Calculated properties

Cd₃S₂Te(101̄0) surface (space group P6₃mc, No. 186), 3.7 Å film | HSE | calculated energy band gap 2.22 eV
La₃Li₃Bi₂Sb₂ (space group I4̄, No. 82) | r²SCAN | m_h* (harmonic average over directions) 0.410 m0 | mixing enthalpy with respect to I4̄3d La₃Li₃Bi₄ and I4̄3d La₃Li₃Sb₄ 1.925 meV/atom